Crystal, Symmetry, Theory, Volume [Å³ per atom]
Ba7Ca16CuBr48, Cm, r2SCAN0, 36.7
NdFeB4, Pbam, r²SCAN, 10.3